Simulation summary

## orthorhombic Cd<sub>4</sub>Pt (space group Ccce)
LDA results
calculated band gap: 0.00 eV